r2SCAN gives Y₂Ni₉Ga in No. 65 a site-projected magnetic moment of Y of -0.04 μB. r2SCAN predicts that Rh₄Sn₃As in No. 6 has a 4d orbital population per Rh atom (occupied states) of 8.4, a centre of gravity of the occupied Rh 4d states with respect to the Fermi energy of -2.48 eV, a 5s orbital population per Sn atom (occupied states) of 1.4, a centre of gravity of the occupied Sn 5s states with respect to the Fermi energy of -7.69 eV, a 5p orbital population per Sn atom (occupied states) of 2.4 and a centre of gravity of the occupied Sn 5p states with respect to the Fermi energy of -3.34 eV. r2SCAN+rVV10 predicts that KSrTaS4 in P21/m has an electron effective mass along [010] of 0.68 m_e, an electron m* at 14° relative to the c axis of 1.4 m_e and a conduction-band effective mass 14° off the bc-plane normal of 4.1 m_e. r2SCAN shifted to the HSE06 gap predicts that Li₂MgSnS₄ in No. 82 has a refractive index for 589 nm light polarised normal to the c axis of 2.16 and an index of refraction along c at a wavelength of 589 nm of 2.18.